formula & space group & case & theory & result \\
\hline
ordered Ta$_{0.5}$Nb$_{0.5}$Au$_4$Ag & P4/mmm & uniaxial strain ∥ [001]: -1.5% & GGA-PBEsol & calculated band-gap energy 0.00 eV \\
MgCdZn$_4$O$_6$ & P3 & +3% equibiaxial strain in (0001) & GGA-PBEsol & mean atomic volume 12.8 Å³/atom \\
ordered Al$_{0.875}$In$_{0.125}$As & P$\bar{3}$m1 & in the unit cell of Al$_7$InP$_8$ & r²SCAN & calculated band-gap energy 0.00 eV \\
Ga2Al4As3N3 & P3m1 & - & PET-OMat-S (machine-learned potential) & G$_{Hill}$ 21.73 GPa; E$_{Hill}$ 60.35 GPa; c$_{11}$ 120.6 GPa; c$_{12}$ 58.34 GPa; c$_{13}$ 71.55 GPa; c$_{33}$ 198.4 GPa \\